Calculated properties

We ran r2SCAN+rVV10 on a free-standing (112) slab of tetragonal (P42/nmc) ZrO₂ with 4 cation layers (indexed with a = 3.6 Å, b = 3.6 Å, c = 5.2 Å, no adsorbates) (remark: not checked against measurements; the film left that phase as it relaxed, and what it became depends on the search) and found that its excess stress per face along the cell's 5.08 Å edge (positive if tensile) is -6.36 N/m, its excess stress per face perpendicular to the cell's 5.08 Å edge (positive if tensile) is 7.46 N/m and its magnitude of the shear excess stress per face along the cell's 5.08 Å edge is 0.03 N/m.